Computed values

With r2SCAN+rVV10, we obtain for alpha-HgS a net magnetic moment μ of 0.00 μB/atom.
Calculations on K4CuHgO4 [Imma] with r2SCAN+rVV10 (remark: the magnetic order is undecided) yield a net magnetic moment μ of 0.08 μB/atom.
With r²SCAN, we obtain for AlBaSi [P-6m2] a net magnetic moment μ of 0.00 μB/atom.
With r2SCAN+rVV10, we obtain for CuAl2Cl7 [Cc] a net magnetic moment μ of 0.00 μB/atom.
With r²SCAN, we obtain for KFe4O7 [P312] a net magnetic moment μ of 0.00 μB/atom.
Calculations on Cl6KTa [C2/c] with r2SCAN+rVV10 yield a net magnetic moment μ of 0.00 μB/atom.
With r²SCAN, we obtain for CuMn [P4/mmm] a net magnetic moment μ of 0.00 μB/atom.
Calculations on AsKLi2 [Pmmn] with r2SCAN+rVV10 yield a net magnetic moment μ of 0.00 μB/atom.